First-principles data

1. θ-Al2O3 (space group C2/m), Cl migration by the interstitial mechanism, path: the lowest for long-range travel along one line, charge +1: r2SCAN (remark: a rival form or path lies close; not checked against measurements) lowest principal component of the activation elastic dipole tensor, transition state minus the orientation average of the ground state (positive if the crystal expands) -10.3 eV, middle eigenvalue of ΔP = P_saddle − ⟨P_ground state⟩, with ⟨ ⟩ the average over orientations (positive for lattice expansion) -2.8 eV, largest principal value of the saddle-point elastic dipole tensor relative to the orientationally averaged ground-state dipole tensor (positive for lattice expansion) 6.3 eV
2. B3 AlAs, interstitial ruthenium diffusion, path: the lowest for long-range travel, charge 0: HSE06 (remark: not checked against measurements) lowest principal component of the activation elastic dipole tensor, transition state minus the orientation average of the ground state (positive if the crystal expands) 1.9 eV, middle eigenvalue of ΔP = P_saddle − ⟨P_ground state⟩, with ⟨ ⟩ the average over orientations (positive for lattice expansion) 4.5 eV, largest principal value of the saddle-point elastic dipole tensor relative to the orientationally averaged ground-state dipole tensor (positive for lattice expansion) 5.5 eV
3. zircon-type HfSiO4, interstitial ruthenium diffusion, path: the lowest for long-range travel along one line, charge +2: r2SCAN (remark: a change of spin could lower the barrier; the supercell may bias an open shell's anisotropy; a doubtful electronic state; not checked against measurements) lowest principal component of the activation elastic dipole tensor, transition state minus the orientation average of the ground state (positive if the crystal expands) -2.1 eV, middle eigenvalue of ΔP = P_saddle − ⟨P_ground state⟩, with ⟨ ⟩ the average over orientations (positive for lattice expansion) 10.4 eV, largest principal value of the saddle-point elastic dipole tensor relative to the orientationally averaged ground-state dipole tensor (positive for lattice expansion) 15.5 eV
4. wurtzite BeO (space group P63mc), C migration by the vacancy mechanism, path: the lowest for long-range travel within one plane, on O's site, paired with a vacancy of O, charge -2: r2SCAN (remark: a rival form or path lies close; not checked against measurements) lowest principal component of the activation elastic dipole tensor, transition state minus the orientation average of the ground state (positive if the crystal expands) 0.1 eV, middle eigenvalue of ΔP = P_saddle − ⟨P_ground state⟩, with ⟨ ⟩ the average over orientations (positive for lattice expansion) 9.1 eV, largest principal value of the saddle-point elastic dipole tensor relative to the orientationally averaged ground-state dipole tensor (positive for lattice expansion) 17.0 eV